Simulation summary

compound & system & functional & remark & O K-edge absorption onset shift relative to the same atom without the defect [eV] & shift in the center of gravity of the O K-edge absorption relative to the same atom without the defect [eV] \\
\hline
In-Zn-O in the amorphous phase (In:Zn at. ratio 1:5) & O atom (neighbours Zn at 1.97 Å (which has 4 O), Zn at 2.03 Å (5 O), In at 2.21 Å (6 O), In at 2.22 Å (6 O); 3.74 Å from the defect) at an O vacancy (charge +2; the missing O was bonded to 3 In; nearest metals In at 2.1 Å, In at 2.3 Å, In at 2.9 Å, Zn at 2.9 Å and Zn at 3.1 Å) & LAK with a full core hole on r2SCAN geometries & such values missed their lab check; a learned potential made the glass; includes a lasting rearrangement of the glass & -0.08 & 0.18 \\
amorphous In-Zn oxide (In:Zn = 1:2) & O atom (neighbours Zn at 1.91 Å (which has 4 O), Zn at 1.93 Å (4 O), In at 2.15 Å (5 O); 3.14 Å from the defect) at an O vacancy (charge +2; the missing O was bonded to 1 In and 3 Zn; nearest metals Zn at 2.5 Å, In at 2.8 Å, Zn at 2.9 Å, Zn at 3.0 Å and Zn at 3.1 Å) & LAK with a full core hole on r2SCAN geometries & such values missed their lab check; a learned potential made the glass & -0.17 & 0.11 \\
amorphous phase of In-Ga-Zn-O with 3:2:1 cation stoichiometry & O atom (neighbours Ga at 1.83 Å (which has 4 O), Zn at 1.86 Å (4 O), In at 2.17 Å (6 O); 2.95 Å from the defect) at an O vacancy (charge 0; the missing O was bonded to 2 In and 1 Zn; nearest metals In at 1.6 Å, In at 2.3 Å, Ga at 2.8 Å, Zn at 2.9 Å and Ga at 3.4 Å) & r2SCAN with a full core hole & such values missed their lab check; a learned potential made the glass & 0.11 & 0.19 \\
In-Zn-O in the amorphous phase (In:Zn at. ratio 5:1) & O atom (neighbours Zn at 1.97 Å (which has 4 O), In at 2.10 Å (5 O), Zn at 2.10 Å (4 O), In at 2.33 Å (6 O); 1.61 Å from the defect) at an O vacancy (charge +2; the missing O was bonded to 1 In and 2 Zn; nearest metals Zn at 2.0 Å, Zn at 2.1 Å, In at 2.3 Å, Zn at 3.2 Å and In at 3.6 Å) & r2SCAN with a full core hole & such values missed their lab check; a learned potential made the glass & 0.17 & 0.81 \\